Computed values

At the PBEsol level, Ba4O3F (Pm-3m) shows a lowest optical phonon at the zone centre (negative if imaginary) of 84.21 cm⁻¹, an electron-phonon coupling constant λ of 0.356 and an electrons' mean free path at 300 K of 7.301 nm.